Calculated properties

1. a-GaZnO (Ga:Zn = 5:1), O atom (bonded to 3 Ga; 2.46 Å from the defect) at an O vacancy (charge 0; the missing O was bonded to 1 Ga and 2 Zn; nearest metals Ga at 1.5 Å, Zn at 1.6 Å, Zn at 2.5 Å, Ga at 3.2 Å and Ga at 3.5 Å): DFT (r2SCAN) (remark: not checked against measurements; a learned potential made the glass; with the core hole its sign may differ) ΔE_B(O 1s, initial state) with respect to the pristine-film O average 0.16 eV, initial-state chemical shift of the O 1s XPS binding energy from the same atom's defect-free value -0.13 eV
2. amorphous In-Ga oxide (In:Ga = 1:5), O atom (bonded to 3 Ga; 3.46 Å from the defect) at interstitial H (charge +1; as a hydroxyl; nearest metals Ga at 2.5 Å, Ga at 2.6 Å, In at 2.8 Å, Ga at 2.8 Å and In at 2.9 Å): DFT (r2SCAN) (remark: not checked against measurements; a learned potential made the glass; without the cell's charged background, about 0.2 eV higher per unit of positive charge; with the core hole its sign may differ) ΔE_B(O 1s, initial state) with respect to the pristine-film O average -0.09 eV, initial-state chemical shift of the O 1s XPS binding energy from the same atom's defect-free value -0.12 eV